Calculated properties

Compound & Space group & Case & Functional & Remark & Result \\
\hline
C$_{96}$H$_{54}$ model of a-C:H at 36 at% H & - & reaction C=C + HBr → C(Br)-CH of one molecule with one C=C bond, at one 1.34 Å bond picked for a low transition state, with the attacked C bonded to 3 C, and the double bond's other C to 1 H and 2 C at angles of 119° and 126° to the bond & PBE0-D3(BJ) on r2SCAN+rVV10 geometries & barely checked against measurements; the glass is a bond-switching model; probably about 0.2 eV too low, to judge by coupled cluster on molecules & transition-state energy (relative to the free gas and the empty glass) 0.61 eV \\
Al$_2$O$_3$ on the cation-terminated In$_{0.5}$Ga$_{0.5}$As(001) surface & - & Ga dangling bond (backed by two As and one O) (charge +1; 0.8 Å into the In0.5Ga0.5As from the interface; nearest its centre are Ga at 0.0 Å, O at 1.8 Å and As at 2.4 Å) in a stack & PBEsol on HSE06 geometries & atoms' shifts narrowly missed their lab check; one small model of the interface; the alloy is an ordered stand-in & initial-state O 1s binding-energy shift caused by the defect (one atom 4.2 Å from the defect's centre) 0.17 eV; initial-state In 3d binding-energy shift caused by the defect (mean over 2 atoms 4.3 Å from the defect's centre) 0.23 eV; initial-state As 3d binding-energy shift caused by the defect (one atom 4.4 Å from the defect's centre) 0.22 eV; initial-state O 1s binding-energy shift caused by the defect (one atom 4.4 Å from the defect's centre) 0.17 eV \\
OH-terminated α-cristobalite SiO$_2$(101) with 4.9 single Si-OH groups per nm² & - & band of the C-C stretch of CH3 bonded to C (mixed with the C-C stretch of CH bonded to two C and Ru; the higher in wavenumber of 2 such; one mode per cell) at the reacting site after the step O-H* + Ru(EtCp)(dmpd) → O-Ru(dmpd)* + EtCpH (dmpd = 2,4-dimethylpentadienyl), 1.6 nm² supercell & r2SCAN+rVV10 & such values missed their lab check in r2SCAN+rVV10; the product may have lower forms & harmonic wavenumber 1301 cm-1; harmonic wavenumber with D in place of H 1287 cm-1 \\
non-crystalline In-Ga oxide of metal composition In:Ga = 1:2 & - & Ga atom (neighbours O at 1.81, 1.82, 1.85 and 1.87 Å; nearest metal Ga at 3.14 Å; 2.42 Å from the defect) at interstitial H (charge +1; as a hydroxyl; nearest metals Ga at 2.4 Å, Ga at 2.5 Å, In at 3.0 Å, Ga at 3.2 Å and Ga at 3.3 Å) & r2SCAN ΔSCF & not checked against measurements; a learned potential made the glass; includes a lasting rearrangement of the glass; without the cell's charged background, about 0.2 eV higher per unit of positive charge & core-level Ga 2p binding-energy shift (relative to its element's mean in the defect-free film) 0.21 eV \\
amorphous In$_2$O$_3$ (a-In$_2$O$_3$) & - & In atom (bonded to 5 O; 3.23 Å from the defect) at an O vacancy holding two H (charge +2; as one H on metal and a hydroxyl; the missing O was bonded to 3 In; nearest metals In at 2.2 Å, In at 2.3 Å, In at 2.4 Å, In at 3.2 Å and In at 3.2 Å) & HSE06 on r2SCAN geometries & such values missed their lab check, which had only other elements; a learned potential made the glass & quadrupole coupling C_Q of ¹¹⁵In -276 MHz \\
Mo(110), with half a layer of O in threefold hollows (2×1) & - & surface Mo atom (bonded to 2 O and 10 Mo, and to O of the adsorbate; 1.0 Å below the adsorbate-free surface's top heavy atom) beside reacted Hf(OtBu)4 (split into C12H27HfO3 (on O) and C4H9O (on Mo)), coverage 0.55 per nm² & RPBE ΔSCF on r2SCAN+rVV10 geometries & its lab check passed, but had no case like this; other products may be lower & core-level Mo 3d5/2 binding energy (from the Fermi level, calibrated to one measured line) 228.41 eV; core-level Mo 3d5/2 binding-energy shift (relative to the substrate's own line) 0.52 eV \\
InAlP2 & P-4m2 & Ru on In's site & DD-RSH-CAM & - & highest stable charge 1 e; lowest stable charge -2 e \\
indium gallium zinc oxide (InGaZnO$_4$) & P2/m, no. 10 & N at the O position next to Sn at the In position, ordered cations, In site: 6 O, ⟨d⟩ = 2.19 Å, O site: 1 Ga + 3 In, ⟨d⟩ = 2.15 Å, M = 1 μB (q = +3) and 2 μB (q = +2), metastable state for q = +2 & HISS & it has rearranged away from the named sites; one charge is never the lowest (negative U); the pair isn't bound at some charges; such values missed their lab check & relaxation energy (charge +3, from the geometry of charge +2) 1.56 eV \\
diamond cubic Si & Fd-3m & As on Si's site next to Se on Si's site, charge 0, spin 1/2, about C3v symmetry, nucleus: Si with 4 Si at 2.35 to 2.36 Å, 3.86 Å from the atom with the most spin, mean of 3 alike & DD-PBE0 on HSE06 geometries & probably depends on the cell's size & net spin on the atom (in its Voronoi cell) 0.010 electrons \\
one adsorbed rhodium atom at a step with a triangular microfacet (B type) on the (111) surface of iridium & - & - & RPBE & the same calculation in r2SCAN+rVV10 missed its lab check on barriers & hopping barrier on the upper terrace 0.231 eV; hopping barrier along the step's foot 0.624 eV; barrier for descending the step by a hop, from its upper edge 0.410 eV; Ehrlich-Schwoebel barrier by a hop (descent saddle less terrace saddle) 0.015 eV; barrier for descending the step by exchange, from its upper edge 0.869 eV; Ehrlich-Schwoebel barrier by exchange (descent saddle less terrace saddle) 0.473 eV \\
α-aluminum(III) oxide & R$\bar{3}$c, no. 167 & Ni interstitial, neutral charge state & PBEsol (partly with r2SCAN force constants) + T-matrix & not checked against measurements & lowest resonant phonon-scattering frequency (sharp or broad, from the scattering phase shifts) 2.1 THz \\
monoclinic hafnium(IV) oxide & - & In at the Hf position next to Sc at the Hf position, -1 charge state, S = 1/2, symmetry close to C1 & PBEsol on HSE06 geometries & a lower, rearranged state exists & net spin on all the Hf atoms -0.01 electrons; net spin on all the In atoms 0.00 electrons; net spin on all the O atoms 1.02 electrons; net spin on all the Sc atoms -0.01 electrons \\
carborundum (SiC) & P6$_3$mc, no. 186 & nitrogen replacing silicon at the carbon-core 90° Shockley partial basal dislocation, 4H polytype, Burgers vector 1/3⟨1-100⟩, line along ⟨11-20⟩, glide plane (0001), core structure: glide set, with the single-period reconstruction, one defect per 12.3 Å of line & r²SCAN & this method missed its lab check in Si & binding energy to the dislocation (positive if they attract, charge +1) 2.17 eV; binding energy to the dislocation (positive if they attract, charge 0) 2.29 eV; binding energy to the dislocation (positive if they attract, charge -1) 2.36 eV \\
interstitial O in the Si$_2$N$_2$O/Si(001) interface region & - & 0.6 Å deep in the Si from interface 2, bonds to 2 Si at charge 0 vs. 2 Si at charge -2 & TASK & one site in one model; one charge is only metastable; its rebonding leaves an atom further out short of a bond; the defect moves or rebonds away from this site; the same calculation in HSE06 missed its lab check & transition level above valence band of Si (0/-2) 1.93 eV; transition level above valence band of Si (-1/-2) -0.24 eV \\
amorphous In-Ga-Zn oxide (In:Ga:Zn = 1:1:4) & - & O atom (bonded to 1 Ga and 2 Zn at 1.83 to 1.98 Å), defect-free, quenched sample 6 & HSE06 on r2SCAN geometries & such values missed their lab check; a learned potential made the glass & quadrupole coupling C_Q of ¹⁷O 4.96 MHz \\
amorphous In-Ga-Zn oxide (In:Ga:Zn = 3:1:1) & - & In atom (bonded to 5 O; 2.97 Å from the defect) at an O vacancy with one H 3.9 Å away (charge +1; as H on metal; the missing O was bonded to 1 In and 3 Zn; the metals nearest to the vacant site are Zn at 2.0 Å, Zn at 2.1 Å, Zn at 2.4 Å, In at 2.5 Å and In at 3.0 Å) & HSE06 on r2SCAN geometries & such values missed their lab check, which had only other elements; a learned potential made the glass & quadrupole coupling C_Q of ¹¹⁵In -181 MHz \\
Ta$_5$N$_6$ & P6$_3$/mcm, no. 193 & Nb interstitial migration & PBEsol on r2SCAN geometries & not checked against measurements; may be a little too low, as the path may rely on the cell's periodic images & migration barrier (within the (001) plane) 4.44 eV; upper bound on the migration barrier (in all three dimensions) 6.79 eV; solution energy at the highest saddle (against bulk Nb) 5.57 eV \\
gaseous TaCl4(OSiH3) & - & name: tetrachloro(siloxo)tantalum & binary-encounter-Bethe (BEB) theory on G0W0 levels//ωB97X-D3(BJ) & not checked against measurements & total electron-impact ionization cross section at 12 eV 0.280 Å²; total electron-impact ionization cross section at 15 eV 3.04 Å²; total electron-impact ionization cross section at 20 eV 8.94 Å²; total electron-impact ionization cross section at 30 eV 16.7 Å²; total electron-impact ionization cross section at 50 eV 22.5 Å²; total electron-impact ionization cross section at 70 eV 23.5 Å² \\
zinc blende GaN with Li on 4.17% of the cation sites and Hf on 8.33% of the cation sites & - & stress-free, one quasi-random Ga42Hf4Li2N48 cell & r2SCAN+rVV10 & not checked against measurements & energy relative to the wurtzite phase 49.5 meV per formula unit \\
O-deficient antipolar orthorhombic (Pbca) ZrO$_2$ with 1.56% of the O sites vacant, uncompensated & - & lattice-matched to the (111) plane of the polar phase at 0% biaxial strain, in its own lowest-energy orientation, Zr$_{32}$O$_{63}$ supercell & HSE06 on r2SCAN+rVV10 geometries & not checked against measurements & energy relative to the polar Pca21 film -8.0 meV per formula unit \\
N substituting for O near the SiO$_2$/Al$_{0.25}$Ga$_{0.75}$N interfaces on both polar faces & - & a-SiO$_2$, 1.1 Å from interface 1 on metal-polar Al$_{0.25}$Ga$_{0.75}$N(0001), 1 Al + 1 Si nearest neighbours & HSE & one site in one model; this method missed its lab check; includes rebonding & vertical level above valence band of Al0.25Ga0.75N (charge +2 to +1) 2.27 eV; relaxation energy after the vertical transition (charge +2 to +1) 1.64 eV; mass-weighted displacement ΔQ between the charge states (+2/+1) 5.3 amu^½ Å \\
2H-moly disulfide & - & C at the S position next to Cl at the S position, 2H polytype, at the measured lattice, charge -1, atom: C with 3 Mo at 1.99 to 2.00 Å, part of the defect & PBEsol ΔSCF on r2SCAN geometries & such values missed their lab check & core-level C 1s binding-energy shift (relative to C on S's site at charge -2) 0.55 eV \\
zincblende gallium monophosphide & - & Au interstitial, μ$_i$ = μ$_i$(pure element) for every species & HSE & a lower state may be missing; not checked against measurements & formation energy with Fermi level in mid gap 3.19 eV; most stable charge with Fermi level in mid gap 1 e; formation energy with Fermi level at valence band top (charge +1) 2.06 eV; formation energy with Fermi level at valence band top (charge -1) 5.15 eV \\
the reaction 2 Ni(dmap)2(g) + 13 AlH(CH3)2(g) → Ni2Al3(s) + 4 Al(dmap)(CH3)2(g) + 6 Al(CH3)3(g) + 13/2 H2(g) & - & dmap: 1-dimethylamino-2-propoxide & ωB97M(2) with measured sublimation enthalpies and rev-vdW-DF2's formation energy of the solid & the same calculation in ωB97M-V missed its lab check & reaction enthalpy at 298 K -15.52 eV \\
single Ni adatom at an A step (with a square microfacet) of Pd(111) & - & - & transition-state theory on PBEsol & the same calculation in r2SCAN+rVV10 missed its lab check on barriers & rate per path of descending the step by a hop (25 °C) 11 s⁻¹; rate per path of descending the step by a hop (100 °C) 2200 s⁻¹; rate per path of descending the step by a hop (250 °C) 920000 s⁻¹; rate per path of descending the step by a hop (400 °C) 2.6e+07 s⁻¹ \\
H loss from adsorbed SiHCl$_3$ to give SiCl$_3$* and H* on the Ni/Si termination of NiSi(111) after preadsorption of 1.7 CH$_2$CHCH$_2$/nm² & - & 1.16 nm² surface supercell & rev-vdW-DF2 & this method missed its lab check on clean surfaces' barriers; any barrier to entering the layer is left out & energy of the transition state relative to the gas-phase reactant -0.27 eV \\
rutile titanium(IV) oxide & - & Cr at the Ti position, μ$_{tot}$(q = 0) = 2 μB, μ$_{tot}$(q = -1) = 3 μB & HISS & depends on the cell's size; the host also self-traps holes; such barriers missed their lab check, and real ones can be far lower & classical capture barrier from the configuration-coordinate curves (hole capture at charge -1) 0.00 eV; Marcus capture barrier (hole capture at charge -1) 0.00 eV \\
distorted form of the adsorbate-free c-TaN(100) surface & - & surface N atom (bonded to 2 Ta, and to C of the adsorbate; 0.7 Å above the adsorbate-free surface's top heavy atom) beside intact adsorbed CO2, adsorbate coverage of 0.65 per nm² & r2SCAN on r2SCAN+rVV10 geometries & the thin slab distorts; the surface is metastable, as it has a lower form; a bond of the surface opens & Bader charge of N (ground state) -1.33 e; Bader charge of N (with the core hole, counting its charge) -1.23 e \\
wurtzite GaN & P63mc & Fe on Ga's site next to interstitial N, charge -1, spin 3/2, about Cs symmetry, nucleus: Ga with 5 N at 1.92 to 2.03 Å, 3.17 Å from the atom with the most spin & PBEsol on HSE06 geometries & the isotropic part lacks core polarization & isotropic ⁶⁹Ga hyperfine coupling a 0.02 MHz; axial ⁶⁹Ga hyperfine coupling b (A∥ = a + 2b) 0.88 MHz \\
(0001) surface of β-Si$_3$N$_4$ bearing 6.0 NH$_2$ and 6.0 NH per square nanometer & - & band of the Ru-C stretch of CH bonded to two C and Ru (mixed with the Ru-C stretch of C bonded to three C and Ru; one mode per cell) at the reacting site after the step N-H* + Ru(EtCp)(dmpd) → N-Ru(EtCp)* + Hdmpd (dmpd = 2,4-dimethylpentadienyl), 1.5 nm² supercell & rev-vdW-DF2 & such values missed their lab check in r2SCAN+rVV10; the product may have lower forms; less sure, as it couples to atoms that were held & harmonic wavenumber 461 cm-1 \\
bare diamond(100), with symmetric dimers (2×1) & - & C atom (in C2H5S; bonded to 3 H and C) of reacted EtSH (split into C2H5S (on C) and H (on C)), coverage 0.99 per nm² & r2SCAN+rVV10 & other products may be lower & bond length C-H 1.09 Å; bond length C-C 1.52 Å; height above the adsorbate-free surface's top heavy atom 3.6 Å \\
Re 6-mer on monolayer hexagonal BN & - & adsorption only, no surface reaction & HSE06+D3(BJ)//r2SCAN+rVV10 & the same calculation in r2SCAN+rVV10 missed its lab check; the flat form isn't level & energy of the heaped or upright form less the flat-lying form -3.62 eV \\